DFT results

crystal  case  method  remark  result
silicon (100) surface in the 2×1 reconstruction with one hydrogen atom at each end of every dimer  etch step H2O2(g) → H2O (near the surface, with no covalent bond to it) + O (on the site's neighbour Si and a further Si), with the surface's Si-Si and P-Si parted (the first reaction of H2O2 near the Si-Si back bond of (*Si)2(*SiH)SiH; doped with P; P in place of a subsurface Si, two bonds from the site), in-plane cell area of 1.18 nm²  HSE06-D3(BJ)//r2SCAN+rVV10  for very heavy doping, and the dopant's effect is uncertain by about 0.1 eV; its k-points omit Γ, so the gap may be too wide  calculated bandgap of the thin slab with surface states in the adsorbed-product configuration 1.04 eV
(10-10) face of AlN with all outermost Al singly NH2-terminated and all outermost N singly H-terminated  reaction N-AlEt2* + NH2 → N-AlEt(CH2CH2)* + NH3 (hydrogen abstraction by a radical; following N-H* + AlEt3 → N-AlEt2* + C2H6; the grafted Al is bonded to one N and one NH2 of the surface), simulation cell of area 0.93 nm²  HSE06-D3(BJ)//r2SCAN+rVV10  -  calculated E_gap (thin slab, incl. surface states, before reaction) 4.92 eV; highest occupied level of the slab relative to the vacuum level before the reaction -6.21 eV; lowest unoccupied eigenvalue of the slab prior to the step (E_vac = 0) -1.29 eV; calculated energy gap of the thin slab including surface states at the reaction's saddle point 2.70 eV; calculated E_gap (thin slab, incl. surface states, after reaction, any gas product removed) 3.06 eV; vacuum-referenced highest occupied level of the reacted slab once any volatile product has desorbed -4.46 eV
β-Si3N4(0001) with 6.0 Si-H and 6.0 NH per nm²  etch step (*N)2(*NH)SiH + HF(g) → (*N)2(*NH)SiF + H2(g) (HF replacing H), 1.50 nm² cell  HSE06-D3(BJ)//r2SCAN+rVV10  -  calculated electronic gap of the starting thin slab model, counting surface states 4.91 eV; highest occupied level of the slab relative to the vacuum level before reaction -5.74 eV; vacuum-referenced lowest unoccupied eigenvalue of the slab prior to the step -0.83 eV; calculated E_gap (thin slab, incl. surface states, TS) 4.97 eV; calculated thin-slab E_gap incl. surface states after reaction and desorption of any volatile product 4.94 eV; vacuum-referenced energy of the slab's highest occupied state after reaction and desorption of any volatile product -5.87 eV
germanium (100) surface in the 2×1 reconstruction with one chlorine atom at each end of every dimer  etch step (*Ge)2GeCl2 + H2O(g) → (*Ge)GeCl2(OH) + *GeH (H2O breaking the Ge-Ge back bond; once the site has reacted with 1 Cl2), in-plane cell area of 1.28 nm²  r2SCAN+rVV10  includes the strain of a crowded layer; its k-points omit Γ, so the gap may be too wide  calculated electronic gap of the starting thin slab model, counting surface states 1.29 eV; calculated bandgap of the thin slab with surface states in the adsorbed-product configuration 1.42 eV